DFT results

aqueous cleavage of the Si-H bond of Si(OSiH3)3-H (a cluster model of silicon's native oxide) by water (helped by H3PO4), 3 additional explicit water molecules, 1 M etchant, associative mechanism
functional: PBE0-D3(BJ)/SMD//B3LYP-D4
remark: this method missed its lab check
Gibbs energy barrier at 25 °C (largest rise from the reactants or any minimum reached first): 103.7 kJ/mol
log10 of the Eyring rate per bond in s⁻¹ (25 °C, 1 mol/L of etchant): -5.4

the aqueous cleavage of the Si-Ge bond of Si(GeH3)F2-GeH3 (a cluster model of SiGe) by HF2⁻, 3 further explicit waters, etchant at 1 mol/L, associative path
functional: ωB97M-V/SMD//B3LYP-D4
remark: this method missed its lab check; B3LYP-D4 and ωB97M-V disagree, so the saddle may be misplaced; ωB97M-V's barriers for Ge and SiGe are far above those from measured etch rates
Gibbs energy barrier at 25 °C (largest rise from the reactants or any minimum reached first): 32.7 kJ/mol
log10 of the Eyring rate per bond in s⁻¹ (25 °C, 1 mol/L of etchant): 7.1
log10 of the second-order Eyring rate constant per bond in L mol⁻¹ s⁻¹ (25 °C, dilute limit): 7.1

rupture of the Si–N linkage of Si(NH₂)₃-NHSiH₃, a molecular model of silicon nitride, by HF together with H₃PO₄ in aqueous medium, associative mechanism, not the lowest pathway located, 3 additional explicit waters, preformed etchant complex at 1 mol/L
functional: LC-ωPBE-D3(BJ)/SMD//B3LYP-D4
remark: this method missed its lab check; the vibrations don't confirm a saddle; ωB97M-V's Si-N barriers are far below those from measured etch rates
Gibbs energy barrier at 25 °C (largest rise from the reactants or any minimum reached first): 107.1 kJ/mol

reaction of NH₃ with Si(OH)₂F–OSiH₃ (model compound for SiO₂) that cleaves the Si–O linkage in aqueous solution, 3 additional explicit water molecules, 1 M etchant, associative mechanism
functional: LC-ωPBE-D3(BJ)/SMD//B3LYP-D4
remark: this method missed its lab check
Gibbs energy barrier at 25 °C (largest rise from the reactants or any minimum reached first): 88.5 kJ/mol
log10 of the Eyring rate per bond in s⁻¹ (25 °C, 1 mol/L of etchant): -2.7

silicon–hydrogen bond cleavage by the OH⁻ ion in water for silicon modeled as a Si(SiH₃)₂F-H cluster, 3 additional explicit water molecules, 1 M etchant, associative mechanism
functional: ωB97M-V/SMD//B3LYP-D4
remark: this method missed its lab check
Gibbs energy barrier at 25 °C (largest rise from the reactants or any minimum reached first): 52.7 kJ/mol
log10 of the Eyring rate per bond in s⁻¹ (25 °C, 1 mol/L of etchant): 3.6

aqueous cleavage of the Si-H bond of Si(OSiH3)3-H (a cluster model of silicon's native oxide) by HF with HCl, microsolvated by 3 additional H2O, c(preassociated etchant) = 1 mol/L, associative path
functional: PBE0-D3(BJ)/SMD//B3LYP-D4
remark: this method missed its lab check
Gibbs energy barrier at 25 °C (largest rise from the reactants or any minimum reached first): 97.2 kJ/mol
log10 of the Eyring rate per bond in s⁻¹ (25 °C, 1 mol/L of preassociated etchant): -4.2

attack by the O atom of aqueous NH₂OH on ZrO₂ (modeled by the Zr(OH)₃-OZr(OH)₃ cluster) with rupture of the Zr–O bond, +3 explicit H₂O, c(etchant) = 1 mol/L, metal first coordinates the entering group, alternative to the most favorable path found
functional: r²SCAN-D4/SMD//B3LYP-D4
remark: this method missed its lab check; the metal has fewer neighbors than in many solids, so may react far more easily than its film; the metal may hold too few waters; ωB97M-V's barriers on metals are below measured ones; forms with a further bridge, which can be much lower, were left out
Gibbs energy barrier at 25 °C (largest rise from the reactants or any minimum reached first): 65.3 kJ/mol

H₃PO₄-aided reaction of SiH(OH)₂-NHSiH₃ (SiN cluster model) with liquid water to break the Si-N bond, 3 additional explicit water molecules, 1 M etchant, associative mechanism
functional: r²SCAN-D4/SMD//B3LYP-D4
remark: this method missed its lab check; ωB97M-V's Si-N barriers are far below those from measured etch rates
Gibbs energy barrier at 25 °C (largest rise from the reactants or any minimum reached first): 39.9 kJ/mol
log10 of the Eyring rate per bond in s⁻¹ (25 °C, 1 mol/L of etchant): 5.8

rupture of the Si–N linkage of SiF₃-NHSiH₃, a molecular model of silicon nitride, by HF together with H₃PO₄ in aqueous medium, microsolvated by 3 additional H2O, c(preassociated etchant) = 1 mol/L, associative path
functional: ωB97M-V/C-PCM//B3LYP-D4
remark: this method missed its lab check; rough, as its top isn't a saddle; ωB97M-V's Si-N barriers are far below those from measured etch rates
Gibbs energy barrier at 25 °C (largest rise from the reactants or any minimum reached first, even off the path): 56.7 kJ/mol
log10 of the Eyring rate per bond in s⁻¹ (25 °C, 1 mol/L of preassociated etchant): 2.9

aqueous Si–C hydrolysis by H2O in SiC or SiCO modeled as a SiF₃-CH(SiH₃)₂ cluster, model with 3 extra explicit waters, reacting associatively in pure water
functional: PBE0-D3(BJ)/SMD//B3LYP-D4
remark: this method missed its lab check
Gibbs energy barrier at 25 °C (largest rise from the reactants or any minimum reached first): 142.5 kJ/mol
log10 of the Eyring rate per bond in s⁻¹ (25 °C, in pure water): -12.2

the aqueous cleavage of the In-O bond of In(OH)2(H2O)-OIn(OH)2(H2O) (a cluster model of In2O3) by H2PO4⁻, 3 further explicit waters, etchant at 1 mol/L, a path on which the metal first binds the new group
functional: LC-ωPBE-D3(BJ)/SMD//B3LYP-D4
remark: this method missed its lab check; the metal has fewer neighbors than in many solids, so may react far more easily than its film; the metal may hold too few waters; ωB97M-V's barriers on metals are below measured ones; forms with a further bridge, which can be much lower, were left out
Gibbs energy barrier at 25 °C (largest rise from the reactants or any minimum reached first): 46.4 kJ/mol
log10 of the Eyring rate per bond in s⁻¹ (25 °C, 1 mol/L of etchant): 4.7

reaction of HF with Sc(OH)₂(H₂O)–OSc(OH)₂(H₂O) (model compound for Sc₂O₃) that cleaves the Sc–O linkage in aqueous solution, microsolvated by 3 extra waters, 1 mol/L etchant, metal binds the entering ligand first
functional: PBE0-D3(BJ)/SMD//B3LYP-D4
remark: this method missed its lab check; the metal has fewer neighbors than in many solids, so may react far more easily than its film; the metal may hold too few waters; ωB97M-V's barriers on metals are below measured ones; forms with a further bridge, which can be much lower, were left out
Gibbs energy barrier at 25 °C (largest rise from the reactants or any minimum reached first): 48.3 kJ/mol
log10 of the Eyring rate per bond in s⁻¹ (25 °C, 1 mol/L of etchant): 4.3

Si-O cleavage by aqueous HF/CH3COOH in a Si(OH)F₂-OSiH₃ cluster representing SiO₂, microsolvated by 3 additional H2O, c(preassociated etchant) = 1 mol/L, associative path
functional: PBE0-D3(BJ)/SMD//B3LYP-D4
remark: this method missed its lab check
Gibbs energy barrier at 25 °C (largest rise from the reactants or any minimum reached first): 38.4 kJ/mol
log10 of the Eyring rate per bond in s⁻¹ (25 °C, 1 mol/L of preassociated etchant): 6.1

Si-O bond breaking by H₂PO₄⁻(aq) in SiO₂ modeled as a SiF₃-OSiH₃ cluster, plus 3 explicit H2O, etchant conc. 1 M, proceeding associatively on a path other than the lowest found
functional: ωB97M-V/C-PCM//B3LYP-D4
remark: this method missed its lab check
Gibbs energy barrier at 25 °C (largest rise from the reactants or any minimum reached first): 38.2 kJ/mol

wet-etch step in which aqueous F⁻ breaks the Si-Ge bond of the SiGe cluster model SiH₂F-GeH₃, 3 additional explicit water molecules, 1 M etchant, associative mechanism
functional: ωB97M-V/SMD//B3LYP-D4
remark: this method missed its lab check; ωB97M-V's barriers for Ge and SiGe are far above those from measured etch rates
Gibbs energy barrier at 25 °C (largest rise from the reactants or any minimum reached first): 47.3 kJ/mol
log10 of the Eyring rate per bond in s⁻¹ (25 °C, 1 mol/L of etchant): 4.5
log10 of the second-order Eyring rate constant per bond in L mol⁻¹ s⁻¹ (25 °C, dilute limit): 4.8

Si–Ge oxidation reaction between HO₂⁻ and the SiH₂(OH)–Ge(GeH₃)₃ molecular cluster model of SiGe in aqueous solution, reactants plus 3 explicit H2O, etchant conc. 1 M, multistep oxidative route
functional: r²SCAN-D4/SMD//B3LYP-D4
remark: this method missed its lab check; ωB97M-V's barriers for Ge and SiGe are far above those from measured etch rates
Gibbs energy barrier at 25 °C (largest rise from the reactants or any minimum reached first): 32.2 kJ/mol
log10 of the Eyring rate per bond in s⁻¹ (25 °C, 1 mol/L of etchant): 7.1

reaction of HF with Si(OH)₃–OSi(OSiH₃)₃ (model compound for SiO₂) that cleaves the Si–O linkage in aqueous solution, plus 3 explicit H2O, etchant conc. 1 M, proceeding associatively on a path other than the lowest found
functional: ωB97M-V/C-PCM//B3LYP-D4
remark: this method missed its lab check
Gibbs energy barrier at 25 °C (largest rise from the reactants or any minimum reached first): 66.3 kJ/mol

the aqueous oxidation of the In-As bond of In(OH)2(H2O)-AsH2 (a cluster model of InAs) by HO2⁻, 3 further explicit waters, etchant at 1 mol/L, multistep oxidation
functional: ωB97M-V/SMD//B3LYP-D4
remark: this method missed its lab check; probably too high, as this functional overestimates saddles with a long O-O bond; the metal has fewer neighbors than in many solids, so may react far more easily than its film; the metal may hold too few waters; ωB97M-V's barriers on metals are below measured ones
Gibbs energy barrier at 25 °C (largest rise from the reactants or any minimum reached first): 115.3 kJ/mol
log10 of the Eyring rate per bond in s⁻¹ (25 °C, 1 mol/L of etchant): -7.4

Si(NH₂)₂F-NHSiH₃ + HF reaction in water (Si–N bond breaking, silicon nitride cluster model), plus 3 explicit H2O, etchant conc. 1 M, proceeding associatively on a path other than the lowest found
functional: ωB97M-V/SMD//B3LYP-D4
remark: this method missed its lab check; ωB97M-V's Si-N barriers are far below those from measured etch rates
Gibbs energy barrier at 25 °C (largest rise from the reactants or any minimum reached first): 77.2 kJ/mol

In-N bond breaking by OH⁻(aq) in InN modeled as an In(OH)₂(H₂O)-NHIn(OH)₂(H₂O) cluster, reactants plus 3 explicit H2O, etchant conc. 1 M, hydrolysis route
functional: LC-ωPBE-D3(BJ)/SMD//B3LYP-D4
remark: this method missed its lab check; the metal has fewer neighbors than in many solids, so may react far more easily than its film; the metal may hold too few waters; ωB97M-V's barriers on metals are below measured ones; forms with a further bridge, which can be much lower, were left out
Gibbs energy barrier at 25 °C (largest rise from the reactants or any minimum reached first): 56.2 kJ/mol
log10 of the Eyring rate per bond in s⁻¹ (25 °C, 1 mol/L of etchant): 3.0

the aqueous cleavage of the Si-Si bond of SiH(SiH3)2-SiH3 (a cluster model of silicon) by water, 3 further explicit waters, in pure water, an alternative to the lowest path found, direct path with no adduct
functional: DLPNO-CCSD(T)/CBS//B3LYP-D4 plus ωB97M-V/SMD solvation
remark: this method missed its lab check
Gibbs energy barrier at 25 °C (largest rise from the reactants or any minimum reached first): 157.1 kJ/mol

reaction of HCl with Ga(OH)F(H₂O)–OGa(OH)₂(H₂O) (model compound for Ga₂O₃) that cleaves the Ga–O linkage in aqueous solution, route starting with metal binding of the new group, in 1 M pre-associated etchant with 3 extra explicit solvent waters
functional: ωB97M-V/C-PCM//B3LYP-D4
remark: this method missed its lab check; the metal has fewer neighbors than in many solids, so may react far more easily than its film; the metal may hold too few waters; ωB97M-V's barriers on metals are below measured ones; forms with a further bridge, which can be much lower, were left out
Gibbs energy barrier at 25 °C (largest rise from the reactants or any minimum reached first): 35.8 kJ/mol
log10 of the Eyring rate per bond in s⁻¹ (25 °C, 1 mol/L of preassociated etchant): 6.5

Ge-Ge bond oxidation by HO₂⁻ in water (Ge cluster model Ge(GeH₃)₃-GeH₃), 3 extra explicit H2O, [etchant] = 1 M, one-step oxidation, not the lowest path found
functional: ωB97M-V/SMD//B3LYP-D4
remark: this method missed its lab check; ωB97M-V's barriers for Ge and SiGe are far above those from measured etch rates
Gibbs energy barrier at 25 °C (largest rise from the reactants or any minimum reached first): 118.5 kJ/mol

aqueous oxidation of the Ge-Si bond of GeH-Si at a corner of a ten-atom cage cut from silicon and capped with H, as on a (111) face, with Si elsewhere (a cluster model of SiGe) by peracetic acid, 3 extra explicit H2O, [etchant] = 1 M, one-step oxidation, not the lowest path found
functional: ωB97M-V/C-PCM//B3LYP-D4
remark: this method missed its lab check; ωB97M-V's barriers for Ge and SiGe are far above those from measured etch rates
Gibbs energy barrier at 25 °C (largest rise from the reactants or any minimum reached first): 137.7 kJ/mol

the aqueous cleavage of the Si-C bond of Si(OH)3-CH2SiH3 (a cluster model of SiC or SiCO) by acid hydrolysis with H3O⁺, 6 further explicit waters, etchant at 1 mol/L, direct path with no adduct
functional: LC-ωPBE-D3(BJ)/SMD//B3LYP-D4
remark: this method missed its lab check; probably too high, as the hydronium must stay beside the bond
Gibbs energy barrier at 25 °C (largest rise from the reactants or any minimum reached first): 157.7 kJ/mol
log10 of the Eyring rate per bond in s⁻¹ (25 °C, 1 mol/L of etchant): -14.8

the aqueous cleavage of the Ta-N bond of TaO(OH)2-NHTaO(OH)2 (a cluster model of the oxidised surface of a nitride of Ta) by OH⁻, 3 further explicit waters, etchant at 1 mol/L, hydrolysis
functional: LC-ωPBE-D3(BJ)/SMD//B3LYP-D4
remark: this method missed its lab check; the metal has fewer neighbors than in many solids, so may react far more easily than its film; the metal may hold too few waters; ωB97M-V's barriers on metals are below measured ones; forms with a further bridge, which can be much lower, were left out
Gibbs energy barrier at 25 °C (largest rise from the reactants or any minimum reached first): 35.6 kJ/mol
log10 of the Eyring rate per bond in s⁻¹ (25 °C, 1 mol/L of etchant): 6.5

Ge-Ge bond oxidation by aqueous H₂SO₅ in wet etching of germanium (modeled as a GeH₂(GeH₃)-GeH₃ cluster), extra explicit H2O: 3, etchant: 1 M and preassociated, oxidation: single-step
functional: ωB97M-V/C-PCM//B3LYP-D4
remark: this method missed its lab check; B3LYP-D4 and ωB97M-V disagree, so the saddle may be misplaced; probably too high, as this functional overestimates saddles with a long O-O bond; ωB97M-V's barriers for Ge and SiGe are far above those from measured etch rates
Gibbs energy barrier at 25 °C (largest rise from the reactants or any minimum reached first): 163.7 kJ/mol
log10 of the Eyring rate per bond in s⁻¹ (25 °C, 1 mol/L of preassociated etchant): -15.9

Si–Ge oxidation reaction between HO₂⁻ and the SiH₂(OH)–GeH₃ molecular cluster model of SiGe in aqueous solution, reactants plus 3 explicit H2O, etchant conc. 1 M, multistep oxidative route
functional: r²SCAN-D4/SMD//B3LYP-D4
remark: this method missed its lab check; ωB97M-V's barriers for Ge and SiGe are far above those from measured etch rates
Gibbs energy barrier at 25 °C (largest rise from the reactants or any minimum reached first): 37.4 kJ/mol
log10 of the Eyring rate per bond in s⁻¹ (25 °C, 1 mol/L of etchant): 6.2

the aqueous cleavage of the Si-Cl bond of Si(SiH3)3-Cl (a cluster model of silicon after a halogen's etch) by F⁻, 6 further explicit waters, etchant at 1 mol/L, associative path
functional: ωB97M-V/SMD//B3LYP-D4
remark: this method missed its lab check; rough, as its top isn't a saddle
Gibbs energy barrier at 25 °C (largest rise from the reactants or any minimum reached first): 52.1 kJ/mol
log10 of the Eyring rate per bond in s⁻¹ (25 °C, 1 mol/L of etchant): 3.7
log10 of the second-order Eyring rate constant per bond in L mol⁻¹ s⁻¹ (25 °C, dilute limit): 8.5

attack of aqueous H₂SO₄ that severs the Zn–O bond of Zn(OH)(H₂O)₂–OZn(OH)(H₂O)₂ (a molecular model of indium, gallium, zinc or tin oxides such as IGZO or ITO), route starting with metal binding of the new group, in 1 M pre-associated etchant with 3 extra explicit solvent waters
functional: LC-ωPBE-D3(BJ)/SMD//B3LYP-D4
remark: this method missed its lab check; the metal has fewer neighbors than in many solids, so may react far more easily than its film; the metal may hold too few waters; ωB97M-V's barriers on metals are below measured ones; forms with a further bridge, which can be much lower, were left out
Gibbs energy barrier at 25 °C (largest rise from the reactants or any minimum reached first): 35.2 kJ/mol
log10 of the Eyring rate per bond in s⁻¹ (25 °C, 1 mol/L of preassociated etchant): 6.6

the aqueous cleavage of the Si-O bond of Si(OH)3-OSiH3 (a cluster model of SiO2) by HF2⁻, 2 further explicit waters, etchant at 1 mol/L, an alternative to the lowest path found, associative path
functional: DLPNO-CCSD(T)/CBS//B3LYP-D4 plus ωB97M-V/SMD solvation
remark: this method missed its lab check
Gibbs energy barrier at 25 °C (largest rise from the reactants or any minimum reached first): 48.4 kJ/mol

aqueous cleavage of the Ga-O bond of [Ga(OH)3-OSi(OH)3]⁻ (a cluster model of a silicate of Ga) by water, neat H₂O, hydrolytic route, 3 added explicit H₂O
functional: LC-ωPBE-D3(BJ)/SMD//B3LYP-D4
remark: this method missed its lab check; the metal has fewer neighbors than in many solids, so may react far more easily than its film; the metal may hold too few waters; ωB97M-V's barriers on metals are below measured ones; forms with a further bridge, which can be much lower, were left out
Gibbs energy barrier at 25 °C (largest rise from the reactants or any minimum reached first): 73.3 kJ/mol
log10 of the Eyring rate per bond in s⁻¹ (25 °C, in pure water): 0.0